DFT results

Ga5PAs3Sb (Imm2) | DFT (PBEsol) | calculated minimum vertical band gap: 0.270 eV